Computed values

BaVS<sub>3</sub> (barium vanadium sulfide) in P2<sub>1</sub>/c by r2SCAN → mass per unit volume 3.90 g/cc, E<sub>coh</sub> per atom 4.67 eV atom⁻¹, electronic DOS g(E<sub>F</sub>) 0.20 per eV per atom; vs measured: BaVS3 (hexagonal, P63/mmc): density = 4.28 g/cm³ (X-ray diffraction)